Simulation summary

LAK with a full core hole on r2SCAN geometries gives an O atom (neighbours Ga at 1.87 Å (which has 4 O), Zn at 1.99 Å (4 O), In at 2.04 Å (5 O)) in InGaZnO4 (amorphous, quench rate = 3 K/ps) (melt-quench model no. 2, without defects, 1 eV smearing, energy calibration from the experimental ZnO peak position) (remark: such values missed their lab check; a learned potential made the glass) a leading-edge position of the O K-edge XAS at σ_abs = 0.25 Mb of 531.67 eV, a centroid energy of the O K-edge absorption spectrum between 528 and 548 eV of 538.27 eV, an O K-edge XAS peak position (1st of 2 peaks) of 534.7 eV and a hν at the 2nd of 2 O K-edge absorption maxima of 544.7 eV.